Computed values

With r2SCAN, we obtain for YSc5AlN7 (Cm) a lattice constant a of 13.93 Å, a lattice constant b of 3.186 Å and a lattice constant c of 7.821 Å.

Calculations on ZrFeP (Pnma, #62) with r2SCAN yield an elastic Debye temperature of 586.0 K.